{"formula": "rock-salt CaO supercell with 4 of its 16 Ca atoms replaced by Zn", "case": "one special quasirandom structure, stress-free", "xc": "HSE06 on r2SCAN+rVV10 geometries", "remark": "not checked against measurements", "energy with respect to 0.75 rock-salt CaO + 0.25 wurtzite ZnO [meV per formula unit]": 159.1}